Simulation summary

Crystal & Space group & Theory & Shear modulus [GPa] & Tensile modulus [GPa] \\
\hline
HfRhGa & Pnma & r2SCAN meta-GGA & 39 & 109 \\